Ru$_{3}$SiSn$_{2}$ (Cmmm, #65) by PBEsol → formation energy -0.2 eV per atom
HgPb$_{2}$Se$_{6}$Sn$_{3}$ (Cm, #8) by vdW-DF-cx (remark: doubtful: it includes the strain energy of another functional's geometry) → formation energy -0.5 eV per atom
ordered Sn$_{0.5}$Ge$_{0.5}$Te (Cm, #8) by PBEsol → formation energy -0.2 eV per atom
CaPb2SnTe4 (P2/m) by r²SCAN+SOC (remark: doubtful: it includes the strain energy of another functional's geometry) → formation energy -0.7 eV per atom
Zr2SnS2Se4 (P3m1) by LDA → formation energy -1.1 eV per atom
elpasolite-type F$_{6}$GaK$_{2}$Na (Fm$\bar{3}$m, #225) by LDA → formation energy -3.0 eV per atom
CN$_{3}$Nb$_{2}$W$_{2}$ (P3m1, #156) by PET-MAD-S 1.6 (machine-learned potential) → formation energy -0.7 eV per atom
Cs2SrSnCl6 (Fm-3m) by PET-MAD-S 1.6 (machine-learned potential) → formation energy -2.1 eV per atom